Compound  Case  Functional  Remark  Effective correlation energy U (charge -3) [eV]
V_Si near the SiO2/4H-SiC(1-100) interface  0.2 Å from interface 2 inside the 4H-SiC, coordinated by 3 C and 1 O  DFT (r2SCAN)  one site in one model; the same calculation in HSE06 missed its lab check  0.52